Calculated properties

Crystal; Space group; System; Method; Remark; Result
ordered Hf0.25Ti0.75Si; Pm; biaxially strained by -4.5% in the (001) plane; PET-MAD-S 1.6 (machine-learned potential); -; "energy difference ΔE with respect to the unstrained lattice 59.76 meV/atom; mean in-plane stress σ∥ (positive = tensile) -14.38 GPa"
Ni2TiHfSi4; Pm; +2% uniaxial strain parallel to [100]; MACE-MPA-0 (machine-learned potential); -; "energy difference ΔE with respect to the unstrained lattice 2.653 meV/atom; uniaxial stress (tension positive) 3.001 GPa"
ordered Mg0.5Zn0.5Cl2; C2/m; biaxially strained by +0.8% in the (100) plane; r²SCAN+D4; doubtful: it includes the strain energy of another functional's geometry; energy difference ΔE with respect to the unstrained lattice 1.063 meV/atom
MoTiS4; P-6m2; +0.75% uniaxial strain parallel to [1-100]; PBE+D3(BJ); -; "energy difference ΔE with respect to the unstrained lattice 0.455 meV/atom; uniaxial stress (tension positive) 1.301 GPa"